| formula | space group | theory | remark | energy relative to the composition-weighted average of MgHfRe2Fe2 and CdHfRe2Fe2 in their Pm forms [meV atom⁻¹] |
|---|---|---|---|---|
| ordered Mg0.5Cd0.5HfRe2Fe2 | P1 | AM05 | doubtful: it includes the strain energy of another functional's geometry | -1.626 |